crystal	space group	system	functional	remark	result
ScSb2O4Cl	P4/mmm	-	PET-OMat-S+D3(BJ) (machine-learned potential)	-	elastic stiffness c44 33.31 GPa; ν (Hill average) 0.261; polycrystalline longitudinal sound velocity 5.242 km/s; polycrystalline transverse sound velocity 2.983 km/s; Debye temperature derived from elastic moduli 404.6 K
Cs2PbS3SeTh	Pm	-	DFT-r2SCAN	-	Cs-site bond length averaged over the 6 nearest neighbours 3.566 Å
Ga2Al2AsSb3	R3m	-	MVS	-	theoretical E_gap 0.62 eV
Al6BaCu	P4/mmm	-	DFT-HSE06	-	theoretical E_gap 0.00 eV
SSb3Sc4	Cmmm	-	DFT-r2SCAN	without LO-TO splitting	highest-frequency Γ mode without LO–TO splitting 263 cm-1
Cd2GaNaO4	I-42m	in the AgCd2GaO4 lattice	DFT-PBEsol	-	theoretical E_gap 1.00 eV
CaLuS2	P63/mmc	-	DFT-PBEsol	-	lowest zone-centre optic mode frequency (negative when imaginary) 57.46 cm-1; phonon-induced electrical resistivity parallel to the basal plane at room temperature 24.18 μΩ cm; ρc (phonon-limited, 300 K) 22.14 μΩ cm; λ 0.317; electronic MFP λe (T = 300 K) 7.968 nm
Tl2Ga2S3Te	P3m1	-	DFT (LDA)	without LO-TO splitting	highest-frequency Γ mode without LO–TO splitting 277 cm-1